With DFT-PBEsol, we obtain for diffusion of the interstitial F along the Σ11 (113)[1-10] symmetric tilt grain boundary in fluorite NiSi2 (remark: not checked against measurements; some host atoms leave their sites in the lowest form) a segregation energy from the same defect in bulk NiSi2 (negative if bound) of -2.05 eV.